At the RPBE level, B substituting for Si at the Σ5 (310)[001] symmetric tilt grain boundary in fluorite NiSi$_{2}$ (0.92 nm² per solute atom) (remark: not checked against measurements; the fracture surfaces are metastable; the cut leaves faces that lie above the crystal's plain ones) shows a change in Griffith work of interfacial separation per solute atom (Rice-Wang, negative if embrittling), solute kept at the site where cleavage finds it of 0.28 eV.

At the r2SCAN meta-GGA level, interstitial O at the coincidence interface of NiAl(110) with O-terminated α-quartz SiO2(0001) (one solute atom per 1.74 nm², matched at 15:8 surface cells, rotated by 30°, SiO2 strained by 2.9% and 0.8%) (remark: this method missed its lab check; an idealized interface, with no sites tried inside the SiO2; the partner has distorted; the fracture surfaces are metastable; the conductor would break within itself first; the bare oxygen-rich face may have a lower form) shows a Rice-Wang change in work of separation per solute atom, solute on the NiAl fracture surface (negative if embrittling) of -0.80 eV and a change in work of separation per unit area, solute on the NiAl fracture surface of -0.07 J/m2.

According to r2SCAN meta-GGA, interstitial H at the coincidence interface of tetragonal MoSi2(110) with Ti(0001) (one solute atom per 0.71 nm², matched at 4:9 surface cells, rotated by 0.1°, Ti strained by 2.8% and 2.5%) (remark: this method missed its lab check; an idealized interface, with no sites tried inside the Ti; the conductor would break within itself first) has a Rice-Wang change in work of separation per solute atom, solute on the Ti fracture surface (negative if embrittling) of -0.53 eV and an areal change in interface separation energy caused by the solute, solute left on the Ti surface of -0.12 J/m2.

At the DFT (PBEsol) level, Cl substituting for Si at the coincidence interface of B20 CoSi(001) with Ta-terminated WC-type TaN(0001) (solute coverage 1 atom per 1.54 nm², 8:21 coincidence cell, 0° rotation, TaN strained -0.5% and -1.5%) (remark: the same calculation in r2SCAN missed its lab check; an idealized interface, with no sites tried inside the TaN; the interface was relaxed in a higher electronic state; the conductor would break within itself first) shows a Rice-Wang change in work of separation per solute atom, solute on the TaN fracture surface (negative if embrittling) of -2.79 eV.

According to DFT (PBEsol), Mn segregated to the coincidence interface between Ru(0001) and Ta-terminated TaN(0001) in the WC structure (solute coverage 1 atom per 1.01 nm², 16:13 coincidence cell, 13.9° rotation, TaN strained 2.2% and 2.2%) (remark: the same calculation in r2SCAN missed its lab check; an idealized interface, with no sites tried inside the TaN; the conductor would break within itself first) has a Rice-Wang change in work of separation per solute atom, solute on the Ru fracture surface (negative if embrittling) of -0.14 eV.

According to r2SCAN meta-GGA, W→Al substitution (W in place of Al) at the Σ3 (112)[1$\bar{1}$0] symmetric tilt GB in CsCl-structure RhAl (0.87 nm² per solute atom) (remark: not checked against measurements) has a change in Griffith work of interfacial separation per solute atom (Rice-Wang, negative if embrittling), solute kept at the site where cleavage finds it of 0.64 eV, a ΔW$_{sep}$ per unit area, no solute redistribution after cleavage of 0.12 J/m2 and a surface binding energy of the solute with respect to a substitutional site in bulk RhAl, solute left in place on cleavage, negative for binding of -0.27 eV.

At the r2SCAN meta-GGA level, S substituting for Si at the (131) twin boundary in C54 TiSi2 (one solute atom per 0.73 nm², with a the shortest axis and c the longest) (remark: not checked against measurements) shows a change in Griffith work of interfacial separation per solute atom (Rice-Wang, negative if embrittling), solute kept at the site where cleavage finds it of -1.10 eV, a ΔW$_{sep}$ per unit area, no solute redistribution after cleavage of -0.24 J/m2 and a surface binding energy of the solute with respect to a substitutional site in bulk TiSi$_{2}$, solute left in place on cleavage, negative for binding of -1.36 eV.

According to r2SCAN meta-GGA, S substituting for Co at the coincidence interface of Si-terminated CoSi2(111) with β-Si3N4(0001) (solute coverage 1 atom per 0.49 nm², 4:1 coincidence cell, 0° rotation, Si$_{3}$N$_{4}$ strained -1.2% and -1.2%) (remark: this method missed its lab check; an idealized interface, with no sites tried inside the Si3N4; the fracture surfaces are metastable) has a Rice-Wang change in work of separation per solute atom, solute on the CoSi$_{2}$ fracture surface (negative if embrittling) of -1.00 eV and a change in work of separation per unit area, solute on the CoSi$_{2}$ fracture surface of -0.33 J/m2.

At the r2SCAN meta-GGA level, Mn at the Σ5 (210)[001] symmetric tilt grain boundary in fcc Ir (one solute atom per 0.83 nm²) (remark: only its sign was checked against measurements; the fracture surfaces are metastable) shows a Rice-Wang strengthening energy per solute atom (positive = strengthening, negative = embrittling), solute in its most stable site on either fracture surface of -0.87 eV and a segregation-induced change in ideal work of fracture per unit area, solute at its most stable site on either fracture surface of -0.17 J/m2.

According to DFT (PBEsol), Mn at the Σ5 (210)[001] symmetric tilt grain boundary in fcc Cu (one solute atom per 0.86 nm²) (remark: only its sign in r2SCAN was checked against measurements) has a Rice-Wang strengthening energy per solute atom (positive = strengthening, negative = embrittling), solute in its most stable site on either fracture surface of 0.24 eV.

According to RPBE, the Si_Al substitutional defect at the Al$_{3}$Sc(111)/Ru(0001) coincidence-lattice interface (one impurity atom per 0.87 nm², near-coincidence match of 3:13 surface cells, in-plane rotation 16.1°, misfit accommodated by straining the ruthenium 2.7% and 2.7%) (remark: the same calculation in r2SCAN missed its lab check; an idealized interface, with no sites tried inside the Ru; the conductor would break within itself first) has a Rice-Wang change in work of separation per solute atom, solute on the Al$_{3}$Sc fracture surface (negative if embrittling) of -0.12 eV.

At the RPBE level, interfacial C in the Rh(111)/N-TiN(111) coincidence interface (N-terminated TiN) (solute coverage 1 atom per 1.00 nm², 16:13 coincidence cell, 13.9° rotation, TiN strained -0.4% and -0.4%) (remark: the same calculation in r2SCAN missed its lab check; an idealized interface, with no sites tried inside the TiN) shows a Rice-Wang change in work of separation per solute atom, solute on the TiN fracture surface (negative if embrittling) of -0.08 eV.